Simulation summary

Formula; Method; ΔE_f [eV atom⁻¹]
L10 iron palladium; DFT (r2SCAN); -0.1